Computed values

formula; case; method; remark; Ga 2p3/2 binding energy (referenced to the vacuum level of the adsorbate-free surface, calibrated to one measured line) [eV]
hydroxylated (010) face of beta-Ga2O3 bearing 5.8 terminal and 5.8 bridging OH groups per square nanometer; "surface Ga atom (bonded to 5 O, and to O of the adsorbate; 1.8 Å below the adsorbate-free surface's top heavy atom) beside the adsorbed product of the step O-GaEt2* + H2O → O-GaEt(OH)* + C2H6 (earlier: GaEt3 binds at O-H and loses Et as C2H6), surface concentration Γ = 0.73 nm⁻²"; HSE06 ΔSCF on r2SCAN+rVV10 geometries; "its lab check passed, but had no case like this; its calibration, in a metal, may not carry over; the product may have lower forms"; 1122.46
OH-terminated amorphous InGaZnO4 (6.9 OH nm⁻²); "surface Ga atom (bonded to 4 O, and to O of the adsorbate; 2.2 Å below the adsorbate-free surface's top heavy atom) beside the adsorbed product of the step O-InCl2* + H2O → O-InCl(OH)* + HCl (earlier: InCl3 monomer binds at O-H and loses Cl as HCl), surface concentration Γ = 0.86 nm⁻²"; HSE06 ΔSCF on r2SCAN+rVV10 geometries; "its lab check passed, but had no case like this; one small patch, and a learned potential made the glass; the surface is metastable, as it has a lower form; its calibration, in a metal, may not carry over; the product may have lower forms"; 1121.87